formula	space group	system	theory	remark	result
Zr₂Ge(1 0 1)	I4/mcm, tetragonal	d_slab = 8.3 Å	r²SCAN	-	mean distance to the nearest neighbour 2.793 Å; distance between the film's outermost nuclei 6.759 Å; shortest distance between two atoms 2.698 Å
Co2As	P-62m	Si substituting for As (site 1 of 2), 1 in 9	PBEsol	-	density of states within about 0.4 eV of the Fermi level 1.053 states/eV per atom; spin polarisation near the Fermi level -57.91 %; net spin moment of the cell 10.83 μB; largest spin moment on one atom 0.910 μB
Pu2O2S	P-3m1	neutral O vacancy, 30-atom cell, from the pure elements	r²SCAN	doubtful: it includes the strain energy of another functional's geometry	formation energy 5.75 eV
Rh₅ZrSc₄	P4/mmm, tetragonal	-	r²SCAN	-	lattice constant a 3.247 Å; lattice constant c 15.98 Å